formula	method	remark	result
Fd-3m MgSc2S4(100) on P4/nmm BiOCl(001)	r2SCAN+rVV10 with HSE06 band edges	-	valence band discontinuity ΔEv (positive if higher in MgSc2S4) 2.30 eV; conduction band discontinuity ΔEc (positive if higher in MgSc2S4) 1.54 eV
YB2(11-20)/BaMoO3(100)	r2SCAN+rVV10	-	work per unit area to separate the interface into two free surfaces 2.35 J m-2; shortest nearest-neighbour distance across the interface 2.17 Å; contact potential difference Φ(YB2) − Φ(BaMoO3) -0.211 eV
P6222 NbSi2(10-10) on Cmcm AgCuS(010)	r2SCAN+rVV10	-	shortest nearest-neighbour distance across the interface 2.42 Å; interface dipole barrier -1.68 eV
MgTe(10-10)/Tb2O2Te(101) interface	r2SCAN+rVV10 with HSE06 band edges	4f levels left out	valence band discontinuity ΔEv (positive if higher in MgTe) -0.264 eV; conduction band discontinuity ΔEc (positive if higher in MgTe) 1.08 eV